crystal & case & functional & V/N [Å³ per atom] \\
\hline
γ-AlTi & at 1.5 GPa & CHGNet 0.3.0 (machine-learned potential) & 16.1 \\